Compound & Symmetry & Case & Functional & Remark & Result \\
\hline
SiH$_{3}$N(CH$_{3}$)$_{2}$ adsorbed on (112)-oriented, Si-terminated tetragonal MoSi$_{2}$ after prior adsorption of 5.6 I atoms/nm² & - & cell cross-section 1.24 nm^2 & rev-vdW-DF2 & the surface itself rearranges; the layer rearranges into a higher form than its reference, and a lower one may exist; the search may have missed a lower arrangement of the layer & net Bader charge on the adsorbate -0.10 e; work function change on adsorption -0.60 eV; highest harmonic wavenumber of the adsorbate 3080 cm-1 \\
bare a-HfO$_{2}$ slab & - & etch step NF3(g) → 2 F (each on 1 Hf) + NF (on 1 O), with the surface's Hf-O parted (NF3 breaking its N-F bond), 1.19 nm^2 surface supercell & r2SCAN+rVV10 & one patch of a glass that a learned potential made & Bader charge of the reacting O atom at the transition state -1.29 e; Bader charge of the reacting Hf atom at the transition state 2.69 e; Bader charge of the reacting N atom at the transition state 0.89 e; Bader charge of the reacting F atom at the transition state -0.47 e \\
low-cristobalite SiO$_{2}$(101) (single-silanol coverage: 4.9 nm⁻²) & - & band of the bend of CH bonded to two C (mixed with the C-C stretch of CH bonded to two C; the highest in wavenumber of 8 such; one mode per cell) at the reacting site after the step O-H* + SiPh(OMe)3 → O-SiPh(OMe)2* + MeOH, supercell cross-section 1.6 nm² & r2SCAN+rVV10 & not checked against measurements; the product may have lower forms & infrared intensity (per cell, field normal to the surface) 7.0 km/mol \\
monoclinic IGZO & P2/m, #10 & N$_\text{O}$-N$_\text{O}$ associate, Ga/Zn row-ordered model, q = +2, S = 1, O sites with 2 Ga + 2 Zn at 1.99 Å mean and 3 In + 1 Zn at 2.12 Å mean, ≈C1 symmetry & r2SCAN on HSE06 geometries & such values missed their lab check; the ground state is unsure; not corrected for spin contamination & zero-field splitting D (spin-spin part only) 20746 MHz; size of the zero-field splitting E (spin-spin part only) 343 MHz \\